First-principles data

DFT-r2SCAN run on wurtzite GaN [P63mc], Be on Ga's site next to interstitial Be, charge +1, atom: Be with 4 N at 1.67 to 1.86 Å, 1 Be at 1.90 Å and 3 Ga at 2.31 to 2.41 Å, part of the defect finished: Bader charge of Be (ground state) = 1.69 e